formula, space group, case, method, remark, result
Cl1 La2 N1 O1, P3m1, -, DFT-PBEsol, -, second-order elastic constant C33 86.92 GPa; second-order elastic constant C44 35.94 GPa; Poisson's ratio from the Hill-averaged bulk and shear moduli 0.300; polycrystalline longitudinal sound velocity 4.558 km s⁻¹; shear sound speed (polycrystalline) 2.434 km s⁻¹; Debye characteristic temperature from elastic data 296.8 K
Ru2 Sn1 Y3, P4/mmm, -, hybrid DFT (HSE06), -, B_0 96 GPa
In1 Sr1 Zn1, C2/m, in the unit cell of CaZnIn, DFT (LDA), -, density of states N(E) averaged over approximately E_F ± 0.2 eV 0.452 states/eV per atom
Co5Ni3Mn2, Amm2, -, DFT (r2SCAN), -, computed energy gap 0.00 eV
IrCo5Ag2, Amm2, +1% uniaxial strain along [001], hybrid DFT (HSE06), "doubtful: the run may have ended in a false, metastable or unconverged electronic or spin state", density of states N(E) averaged over approximately E_F ± 0.2 eV 0.319 states/eV per atom; spin polarisation in the vicinity of the Fermi level -44.08 %; largest local spin magnetic moment μ_spin 2.254 μ_B
Co2MnNi6, C2/m, -, DFT (r2SCAN), -, "crystal density 8.889 g/cm³; mean nearest-neighbor separation 2.441 Å; lattice constant a 7.892 Å; cell length b 3.542 Å; c 7.435 Å; ∠(a, c) of the conventional cell 109.3 °"
Co3 Ir3 Ta2, Pm, -, PET-OMat-S (machine-learned potential), without LO-TO splitting, highest-frequency Γ mode without LO–TO splitting 243 cm⁻¹
ZnBi2, P-3m1, +1.8% shear strain between [1-100] and [0001], optB88-vdW, "doubtful: the cells may differ in a second way, such as a distortion that only some of them made, so their differences needn't come from the stated change", density of states N(E) averaged over approximately E_F ± 0.2 eV 0.461 states/eV per atom
BaAs2O4, R-3m, -, DD-r²SCANH, -, computed minimum direct energy gap 4.389 eV
Bi1 Cl5, P63/mmc, -, DFT (LDA), -, E_form -0.61 eV per atom
N3 Nb1 Ta1 V1, P3m1, -, DFT (r2SCAN), -, cell volume per atom 10.1 Å3/atom
PdTeSe, Pmn21, -, DFT-PBEsol, -, B_0 93 GPa
Ca2 N2 Ni1, C2/m, "ε_[010] = -1%, uniaxial", DFT-PBEsol, -, density of states N(E) averaged over approximately E_F ± 0.2 eV 0.409 states/eV per atom; elastic strain energy 0.834 meV/atom; uniaxial normal stress (compression negative) -1.777 GPa
Ba2 Bi2 O7, C2/m, "biaxial ε_∥ = -2.4%, (010) plane", evGW0@r²SCAN, -, computed energy gap 3.25 eV
Ge2 Mo2 W1, P4/mbm, in the unit cell of Ti2WGe2, DFT-PBEsol, -, computed energy gap 0.00 eV
Cr2 O5 Sr2, Pmmm, in the unit cell of Sr2Ti2O5, DFT-PBEsol, -, mean nearest-neighbor separation 2.083 Å; mean first-shell distance ⟨R⟩ for the Cr site 1.952 Å